Calculated properties

At the r2SCAN+SOC level, rhombohedral VMo4 [R-3m] shows a density of states within about 0.2 eV of the Fermi level of 0.501 states/eV per atom.